{"compound": "ordered Ga0.5Al0.5BN2", "space_group": "R3m, rhombohedral", "method": "PBEsol", "lowest optical-branch frequency at the BZ center (negative for an imaginary mode) [cm⁻¹]": 120.7, "average ε∞": 5.122, "direction-averaged lattice contribution to the thermal conductivity at 300 K [W/(m·K)]": 29.27, "lattice thermal conductivity κ⊥ (normal to c) at 300 K [W/(m·K)]": 34.59, "average κL at 300 K (isotopically pure) [W/(m·K)]": 30.24, "directionally averaged long-wavelength refractive index": 2.263}
{"compound": "Co3PdN", "space_group": "Pm-3m", "method": "PBEsol", "lowest optical-branch frequency at the BZ center (negative for an imaginary mode) [cm⁻¹]": 110.7}
{"compound": "Al3As2Sb", "space_group": "I-4m2", "method": "PBEsol", "lowest optical-branch frequency at the BZ center (negative for an imaginary mode) [cm⁻¹]": 67.75}
{"compound": "MgZn2Te3", "space_group": "P3m1, trigonal", "method": "PBEsol", "lowest optical-branch frequency at the BZ center (negative for an imaginary mode) [cm⁻¹]": 33.86, "direction-averaged lattice contribution to the thermal conductivity at 300 K [W/(m·K)]": 9.573, "lattice thermal conductivity κ⊥ (normal to c) at 300 K [W/(m·K)]": 10.26, "average κL at 300 K (isotopically pure) [W/(m·K)]": 9.850}
{"compound": "Sr4Zn", "space_group": "Pm-3m, cubic", "method": "r2SCAN", "lowest optical-branch frequency at the BZ center (negative for an imaginary mode) [cm⁻¹]": 38.75, "electron-phonon coupling constant λ": 0.433, "electronic mean free path at T = 300 K [nm]": 4.623}
{"compound": "CuAlSn2O6", "space_group": "R3, rhombohedral", "system": "at 16 GPa", "method": "rigid-ion Morse (force field)", "lowest optical-branch frequency at the BZ center (negative for an imaginary mode) [cm⁻¹]": 132.4}
{"compound": "CrFeCoSi", "space_group": "F-43m, cubic", "method": "SevenNet-0 (machine-learned potential)", "lowest optical-branch frequency at the BZ center (negative for an imaginary mode) [cm⁻¹]": 137.1}
{"compound": "alpha-MgH2", "space_group": "P42/mnm", "system": "at 3 GPa", "method": "PET-OMAD-S (machine-learned potential)", "lowest optical-branch frequency at the BZ center (negative for an imaginary mode) [cm⁻¹]": -134.6}
{"compound": "Rb2CdF2Cl2", "space_group": "I4/mmm", "system": "at 3 GPa", "method": "r2SCAN", "lowest optical-branch frequency at the BZ center (negative for an imaginary mode) [cm⁻¹]": 59.42, "average ε∞": 2.606, "directionally averaged long-wavelength refractive index": 1.614, "ne − no": 0.056}
{"compound": "YFCl2", "space_group": "P6_3/mmc, hexagonal", "method": "PET-MAD-S 1.6+D3(BJ) (machine-learned potential)", "lowest optical-branch frequency at the BZ center (negative for an imaginary mode) [cm⁻¹]": 23.38}
{"compound": "GaAlB3N5", "space_group": "R3m, rhombohedral", "system": "at 10 GPa", "method": "PET-OMAD-S (machine-learned potential)", "lowest optical-branch frequency at the BZ center (negative for an imaginary mode) [cm⁻¹]": 157.1}
{"compound": "ordered In0.5Ga0.5SeI", "space_group": "Cm, monoclinic", "system": "+1.5% biaxial strain in the (010) plane", "method": "HSE06+D3(BJ)", "lowest optical-branch frequency at the BZ center (negative for an imaginary mode) [cm⁻¹]": 30.35}
{"compound": "Ga3BP4", "space_group": "P-4m2", "system": "+2.25% biaxial strain in the (001) plane", "method": "GFN1-xTB (tight binding)", "lowest optical-branch frequency at the BZ center (negative for an imaginary mode) [cm⁻¹]": 74.06}
{"compound": "ordered Sn0.5Ge0.25Si0.25", "space_group": "P-4m2, tetragonal", "method": "GFN1-xTB (tight binding)", "lowest optical-branch frequency at the BZ center (negative for an imaginary mode) [cm⁻¹]": 19.29}
{"compound": "Ta5Cu", "space_group": "C2/m, monoclinic", "method": "r2SCAN", "lowest optical-branch frequency at the BZ center (negative for an imaginary mode) [cm⁻¹]": 100.2}
{"compound": "SrMgAl4", "space_group": "P6/mmm", "system": "+1% uniaxial strain along [11-20]", "method": "PET-MAD-S 1.6 (machine-learned potential)", "lowest optical-branch frequency at the BZ center (negative for an imaginary mode) [cm⁻¹]": 103.6}
{"compound": "Gd2La2ON3", "space_group": "Pm, monoclinic", "method": "r2SCAN", "lowest optical-branch frequency at the BZ center (negative for an imaginary mode) [cm⁻¹]": 92.19}
{"compound": "AuPbAs", "space_group": "P3m1, trigonal", "method": "PBEsol", "lowest optical-branch frequency at the BZ center (negative for an imaginary mode) [cm⁻¹]": 46.08}
{"compound": "RbMg4Sb3", "space_group": "P4/mmm", "method": "HSE06", "lowest optical-branch frequency at the BZ center (negative for an imaginary mode) [cm⁻¹]": 36.79}
{"compound": "xenon difluoride (XeF2)", "space_group": "I4/mmm, tetragonal", "system": "at 4 GPa", "method": "r²SCAN+D3(BJ)", "lowest optical-branch frequency at the BZ center (negative for an imaginary mode) [cm⁻¹]": 167.3}
{"compound": "WOI4", "space_group": "I4/m, tetragonal", "method": "vdW-DF2", "lowest optical-branch frequency at the BZ center (negative for an imaginary mode) [cm⁻¹]": 44.16}
{"compound": "orthorhombic iron disulfide", "method": "PBEsol", "lowest optical-branch frequency at the BZ center (negative for an imaginary mode) [cm⁻¹]": 209.0, "direction-averaged lattice contribution to the thermal conductivity at 300 K [W/(m·K)]": 68.53, "average κL at 300 K (isotopically pure) [W/(m·K)]": 74.68, "lab value": "FeS2 (pyrite, Pa-3): thermal conductivity = 37.9 W/(m K) (273 K)"}
{"compound": "B2NP", "space_group": "P-4m2, tetragonal", "system": "at 6 GPa", "method": "PET-OMAD-S (machine-learned potential)", "lowest optical-branch frequency at the BZ center (negative for an imaginary mode) [cm⁻¹]": 393.5, "direction-averaged lattice contribution to the thermal conductivity at 300 K [W/(m·K)]": 135.9, "lattice thermal conductivity κ⊥ (normal to c) at 300 K [W/(m·K)]": 135.6, "κL along the c axis at 300 K [W/(m·K)]": 136.6, "average κL at 300 K (isotopically pure) [W/(m·K)]": 144.0}
{"compound": "ordered Ga0.4Al0.6Sb", "space_group": "I-4m2, tetragonal", "method": "PBEsol", "lowest optical-branch frequency at the BZ center (negative for an imaginary mode) [cm⁻¹]": 46.52}
{"compound": "Hf2CrMn3", "space_group": "R-3m, rhombohedral", "system": "+0.75% uniaxial strain along [1-100]", "method": "r2SCAN", "remark": "doubtful", "lowest optical-branch frequency at the BZ center (negative for an imaginary mode) [cm⁻¹]": 136.7}
{"compound": "Ta3Mn2Fe", "space_group": "P4/mmm, tetragonal", "method": "MACE-MPA-0 (machine-learned potential)", "lowest optical-branch frequency at the BZ center (negative for an imaginary mode) [cm⁻¹]": 82.35}
{"compound": "Ca3AsBrCl2", "space_group": "P4/mmm, tetragonal", "method": "PBEsol", "lowest optical-branch frequency at the BZ center (negative for an imaginary mode) [cm⁻¹]": 31.67, "average ε∞": 4.937, "directionally averaged long-wavelength refractive index": 2.222}
{"compound": "Mg2C", "space_group": "Fm-3m", "method": "r2SCAN", "lowest optical-branch frequency at the BZ center (negative for an imaginary mode) [cm⁻¹]": 381.3}
{"compound": "ordered Ge0.625Si0.375", "space_group": "Pm, monoclinic", "system": "+2.4% biaxial strain in the (001) plane", "method": "r2SCAN", "lowest optical-branch frequency at the BZ center (negative for an imaginary mode) [cm⁻¹]": 71.31}
{"compound": "ZrWSi", "space_group": "Pnma, orthorhombic", "method": "PET-OMat-S (machine-learned potential)", "lowest optical-branch frequency at the BZ center (negative for an imaginary mode) [cm⁻¹]": 109.6}
{"compound": "Hf3ZrGe4Sb4", "space_group": "I4mm", "system": "at 1 GPa", "method": "PBEsol", "lowest optical-branch frequency at the BZ center (negative for an imaginary mode) [cm⁻¹]": 89.25}
{"compound": "Mg3TaN3", "space_group": "Cmcm, orthorhombic", "system": "+1% biaxial strain in the (100) plane", "method": "r2SCAN", "lowest optical-branch frequency at the BZ center (negative for an imaginary mode) [cm⁻¹]": 51.96}